{"formula": "CeCo2P2", "sg": "I4/mmm", "xc": "DFT-r2SCAN", "Vzz(Co) [×10²¹ V/m²]": -2.88, "quadrupole asymmetry parameter for cobalt": 0.10, "magnitude of CQ(Co) [MHz]": 29.3, "highest NQR transition frequency for Co [MHz]": 6.26, "Vzz(P) [×10²¹ V/m²]": 7.00, "quadrupole asymmetry parameter for phosphorus": 0.00}
{"formula": "AlAuAg", "sg": "Cmcm, no. 63", "xc": "DFT-r2SCAN", "Vzz(Ag) [×10²¹ V/m²]": 3.51, "quadrupole asymmetry parameter for silver": 0.37, "Vzz(Al) [×10²¹ V/m²]": -0.45, "quadrupole asymmetry parameter for aluminum": 0.90, "magnitude of CQ(Al) [MHz]": 1.60, "highest NQR transition frequency for Al [MHz]": 0.430}
{"formula": "C24H16Cl2Cu2N2O2", "sg": "P-1, no. 2", "xc": "r2SCAN+rVV10", "Vzz(N) [×10²¹ V/m²]": -5.28, "quadrupole asymmetry parameter for nitrogen": 0.33, "magnitude of CQ(N) [MHz]": 2.61, "highest NQR transition frequency for N [MHz]": 2.18, "Vzz(Cu) [×10²¹ V/m²]": 8.73, "quadrupole asymmetry parameter for copper": 0.77}
{"formula": "Cu3RhHf2", "sg": "P4mm, no. 99", "xc": "DFT-r2SCAN", "Vzz(Rh) [×10²¹ V/m²]": -9.47, "quadrupole asymmetry parameter for rhodium": 0.00}
{"formula": "Zn2Ba2GeSi", "sg": "P-6m2, no. 187", "xc": "DFT-r2SCAN", "Vzz(Ba) [×10²¹ V/m²]": -6.30, "quadrupole asymmetry parameter for barium": 0.00, "magnitude of CQ(Ba) [MHz]": 36.0, "highest NQR transition frequency for Ba [MHz]": 18.0, "Vzz(Ge) [×10²¹ V/m²]": -3.53, "quadrupole asymmetry parameter for germanium": 0.00}
{"formula": "LaCu2Ag2", "sg": "I4/mmm", "xc": "DFT-r2SCAN", "Vzz(Cu) [×10²¹ V/m²]": -5.50, "quadrupole asymmetry parameter for copper": 0.00, "magnitude of CQ(Cu) [MHz]": 29.3, "highest NQR transition frequency for Cu [MHz]": 14.6, "Vzz(Ag) [×10²¹ V/m²]": 0.85, "quadrupole asymmetry parameter for silver": 0.00}
{"formula": "Sn2Ti4C", "sg": "I4/mmm, no. 139", "xc": "DFT-r2SCAN", "Vzz(Sn) [×10²¹ V/m²]": -2.56, "quadrupole asymmetry parameter for tin": 0.00, "Vzz(C) [×10²¹ V/m²]": 0.71, "quadrupole asymmetry parameter for carbon": 0.00}
{"formula": "GaMnMo2N", "sg": "P4/mmm, no. 123", "xc": "DFT-r2SCAN", "Vzz(Mo) [×10²¹ V/m²]": -13.6, "quadrupole asymmetry parameter for molybdenum": 0.95, "magnitude of CQ(Mo) [MHz]": 7.23, "highest NQR transition frequency for Mo [MHz]": 1.93, "Vzz(Mn) [×10²¹ V/m²]": -6.82, "quadrupole asymmetry parameter for manganese": 0.00}